Zr2VTe6 (C2/m), sheet, 1 layer | rVV10 | total magnetic moment per atom 0.18 μB/atom
MnAuAg (110) (I4mm), 11.8 Å thick | HSE06 hybrid DFT | total magnetic moment per atom 1.53 μB/atom
Ga2V2O7 (C2/m), (010) surface, 8.5 Å film | HISS | total magnetic moment per atom 0.18 μB/atom
GdCuIn (P-62m), (10-10) surface, 6.4 Å film | r2SCAN meta-GGA | total magnetic moment per atom 2.67 μB/atom
SrRh₂O₆ (11-20) (P-31m), 5.2 Å thick | HSE06 hybrid DFT | total magnetic moment per atom 0.00 μB/atom
C14 Laves phase GdOs₂ (10-10), 9.1 Å thick | r2SCAN meta-GGA (remark: doubtful) | total magnetic moment per atom 2.27 μB/atom
UCu₂As₂ (11-20) (P-3m1), 4.0 Å thick | r2SCAN meta-GGA | total magnetic moment per atom 0.46 μB/atom
Ca₂Ru₃O₈ (110) (C2/m), 14.9 Å thick | HSE03 | total magnetic moment per atom 0.26 μB/atom
Fe3Ir8 (C2/m), (100) surface, 12.2 Å film | r2SCAN meta-GGA | total magnetic moment per atom 0.92 μB/atom
TbB₁₂ (Fm-3m) | LDA+U | total magnetic moment per atom 0.47 μB/atom
MnZn11Ga (Cm) | r2SCAN meta-GGA | total magnetic moment per atom 0.21 μB/atom
Tl₂ReCl₂Br₄ (001) (C2/m), 5.9 Å thick | HSEsol (remark: not the ground state) | total magnetic moment per atom 0.33 μB/atom
Y₆MnAs₂ (P-62m) | HSE06 hybrid DFT | total magnetic moment per atom 0.17 μB/atom
Mn₄RhAu₃Sb₄ (P-43m) | DFT (PBEsol) | total magnetic moment per atom 1.50 μB/atom
Mn₂AuC (11-20) (R-3m), 4.3 Å thick | DFT (PBEsol) | total magnetic moment per atom 1.38 μB/atom
fluorite-type SmH₂ | DFT (PBEsol) | total magnetic moment per atom 1.97 μB/atom
TiWCo₄Ru₂Al₄ (Pmm2) | BEEF-vdW | total magnetic moment per atom 0.14 μB/atom
Mn₂ZnC (11-20) (R-3m), 4.2 Å thick | r2SCAN meta-GGA | total magnetic moment per atom 1.57 μB/atom
VAl₅ (10-10) (P6₃22), 8.4 Å thick | DFT (PBEsol) | total magnetic moment per atom 0.21 μB/atom
Sc3RhCo2 (P4/mmm), (101) surface, 8.9 Å film | r2SCAN meta-GGA | total magnetic moment per atom 0.23 μB/atom
TaWIr₃Co₃ (Amm2) | HSE12 | total magnetic moment per atom 0.64 μB/atom
Ni₃Pt (P6₃/mmc) | r2SCAN+rVV10 | total magnetic moment per atom 0.70 μB/atom; vs experimental value: Ni0.75Pt0.25 (alloy): saturation moment per atom 0.44 μB
Co3Cu (P4/mmm), (110) surface, 5.2 Å film | HSE06 hybrid DFT (remark: doubtful: the cells may be in different spin or electronic states, so their differences needn't come from the stated change) | total magnetic moment per atom 1.49 μB/atom
FeSb₂ (010) (Pnnm), 6.4 Å thick | r2SCAN+rVV10 | total magnetic moment per atom 0.61 μB/atom